First-principles data

LaMgInSe3 (lanthanum magnesium indium selenide) in Cmcm, orthorhombic | HSE | calculated least direct gap: 2.27 eV | calculated band gap with spin-orbit coupling: 2.18 eV
Ba2MgCu3As4 (barium magnesium copper arsenide) in P-4m2, tetragonal | r²SCAN | field gradient Vzz (Ba): 3.38 ×10²¹ V/m² | field gradient's asymmetry (Ba): 0.49 | quadrupole coupling size (Ba): 19.3 MHz | highest NQR line (Ba): 10.0 MHz | field gradient Vzz (Mg): 0.11 ×10²¹ V/m² | field gradient's asymmetry (Mg): 0.00
La-Mg-Ag compound La3MgAg in Cmcm, orthorhombic | r²SCAN | volume: 31.4 Å³ per atom
Gd-Al compound GdAl2 in Fd-3m, cubic | r²SCAN | interband ε2 (0.5 eV): 51 | interband ε2 (0.75 eV): 51 | interband ε2 (1 eV): 33 | interband ε2 (1.25 eV): 29 | interband ε2 (1.5 eV): 32 | interband ε2 (2 eV): 23
F3O3V2 in P1, triclinic | r²SCAN+U | formation energy: -2.65 eV per atom
Ba-Au-In compound Ba2Au15In2 in R-3m, rhombohedral | r²SCAN | nearest neighbours (Au–Au): 2.83 Å | nearest neighbours (In–In): 2.85 Å | nearest neighbours (Ba–Au): 3.40 Å
BeS (beryllium sulfide) in P63mc, hexagonal | r²SCAN | elastic constant (C11): 197 GPa | elastic constant (C12): 56.2 GPa | elastic constant (C13): 39.0 GPa | elastic constant (C33): 215 GPa | elastic constant (C44): 62.2 GPa
Ba6Rh2Te (barium rhodium telluride) in P-31m, trigonal | r²SCAN | formation energy: -0.56 eV per atom
Sc-Pt-Au compound ScPtAu2 in P4mm, tetragonal | r²SCAN | width of hyperbolic range: 0.00 eV | mean interband ε2 from 800 to 2500 nm: 11
CdGeO3 ilmenite | r²SCAN | mean Bader basin volume (Cd): 14.0 Å³ | mean Bader basin volume (Ge): 6.3 Å³ | mean Bader basin volume (O): 12.1 Å³
CuNaO4P in P212121, orthorhombic | r²SCAN+U | mean Bader charge (Na): 0.90 e | mean Bader charge (Cu): 1.29 e | mean Bader charge (P): 3.86 e | mean Bader charge (O): -1.51 e
Na3Ce3ThS8 (sodium cerium thorium sulfide) in R-3m, rhombohedral | r²SCAN+rVV10 | volume: 26.2 Å³ per atom